Computed values

CaIn₂Sb (space group #123) | optPBE-vdW | average volume per atom 28.4 Å3/atom
Sc₄FePd (space group #123), at the lattice parameters of Sc₄FeCo | DFT-LDA | DOS near EF (about ±0.2 eV) 0.910 states/eV per atom